First-principles data

| compound | symmetry | case | functional | remark | result |
|---|---|---|---|---|---|
| single H2O inserted as an intact molecule or an OH pair into a low-density (5.24 g/cm³) a-InGaZnO$_{4}$ model | - | at a site beside a void where it rests at charge 0 as two hydroxyls, with O bonded to Zn at 1.99 Å, Zn at 2.04 Å, In at 2.25 Å, and O bonded to Zn at 2.02 Å, In at 2.18 Å | HSE06 hybrid DFT | a learned potential made the glass; not checked against measurements, and a related check on crystals missed; one site in one model | energy as two hydroxyls less that as the whole molecule -0.06 eV |
| Ir(111)/Pca2_1-Hf$_{0.5}$Zr$_{0.5}$O$_{2}$(111)/Ir(111) junction in short circuit | - | 6 cation planes thick, ordered alloy, fcc Ir strained to fit the film, abrupt single-domain model, polarization counted from cubic fluorite | PBEsol on r2SCAN+rVV10 geometries | not checked against measurements | out-of-plane electric field in the film (negative if it opposes the polarization) 0.9 MV/cm |
| loss of neutral NH$_{2}$ on electron ionization of gas-phase Re(NH$_{2}$) to leave Re⁺ and 2 free electrons | - | - | r2SCAN-D4//ωB97X-D3(BJ) | not checked against measurements | thermochemical threshold energy at 0 K 10.20 eV |
| 4H-SiC | P63mc | interstitial Cu, 4H polytype, charge +1, no free-carrier scattering, 1e20 defects/cm³, averaged over directions | HSE06 (partly with r2SCAN force constants) + T-matrix and Boltzmann transport | the same calculation in r2SCAN missed its lab check on dopants that give free carriers; the defect's scattering is probably a little low; from a small supercell, whose images affect the defect strongly | lattice thermal conductivity at 200 K 305 W/(m K); lattice thermal conductivity at 400 K 143 W/(m K); lattice thermal conductivity at 600 K 98.2 W/(m K) |
| HfCl4 adsorbed on α-cristobalite SiO2(101) with 4.9 F per nm² | - | coverage 0.61 per nm², intact | ωB97M-V//r2SCAN+rVV10 | not checked against measurements | adsorption energy (negative if bound) -0.47 eV |
| amorphous phase of In-Ga-Zn-O with 10:1:1 cation stoichiometry | - | In atom (with a share of the trapped electrons; neighbours O at 2.15, 2.17, 2.24 and 2.28 Å; nearest metal In at 3.05 Å; 2.03 Å from the defect) at an O vacancy (charge 0; the missing O was bonded to 4 In; nearest metals In at 2.0 Å, In at 2.0 Å, In at 2.5 Å, In at 3.0 Å and Zn at 3.4 Å) | HSE06 on r2SCAN geometries | such values missed their lab check, which had only other elements; a learned potential made the glass; it may ionize in a larger cell | quadrupole coupling C_Q of ¹¹⁵In -165 MHz; field-gradient asymmetry η 0.53 |
| neutral Li atom interacting with a neutral Hg atom in vacuum | - | lowest electronic state found, relative to the separate atoms | scalar-relativistic PBE0 | not checked against measurements | interaction energy (1.5 Å apart) 6.202 eV; interaction energy (1.6 Å apart) 4.433 eV; interaction energy (1.8 Å apart) 2.227 eV; interaction energy (2 Å apart) 1.010 eV; interaction energy (2.2 Å apart) 0.376 eV; interaction energy (2.4 Å apart) 0.060 eV |
| (001) face of bare monoclinic HfO$_{2}$ | - | ordered monolayer of the thiol C10H5F17S (R-SH → RS* + H*, R = 1H,1H,2H,2H-perfluorodecyl, H* on a surface anion), 1.9 molecules per nm², 1 per cell | rev-vdW-DF2 | not checked against measurements | reaction energy per molecule (from the uncoated surface and the gas, negative if favourable) -2.40 eV; reaction energy per area (from the uncoated surface and the gas, negative if favourable) -4.6 eV/nm² |